First-principles data

* orthorhombic Mo2N8NbTaZr4 [Fmm2], +1% (001) biaxial strain: PBEsol longest distance from Nb to its first shell of neighbours 2.214 Å, strain normal to the (001) plane -0.676 %
* monoclinic CN2Nb4Ta2 [C2], uniaxially strained by +0.5% along [001]: r2SCAN longest distance from Nb to its first shell of neighbours 2.179 Å, mean transverse strain -0.145 %
* orthorhombic CrN4Nb3 [Imm2], -1% (010) biaxial strain: PBEsol longest distance from Nb to its first shell of neighbours 2.238 Å, strain normal to the (010) plane 0.424 %
* orthorhombic NbSi2Ti [Pmmm]: LDA longest distance from Nb to its first shell of neighbours 2.898 Å
* NbMo3C2N2 [Pm], -0.8% biaxial strain in the (010) plane: r2SCAN longest distance from Nb to its first shell of neighbours 2.228 Å, strain normal to the (010) plane 0.541 %
* monoclinic Al2NbS8Ta [C2], +3% (001) biaxial strain: PBEsol longest distance from Nb to its first shell of neighbours 2.283 Å, strain normal to the (001) plane -1.693 %
* Nb2AsP [Cm], -1% uniaxial strain along [100]: PBE longest distance from Nb to its first shell of neighbours 2.646 Å, mean transverse strain 0.285 %
* orthorhombic As2Nb5P4Ta [Imm2], -0.5% (001) biaxial strain: PBEsol longest distance from Nb to its first shell of neighbours 2.596 Å, strain normal to the (001) plane 0.484 %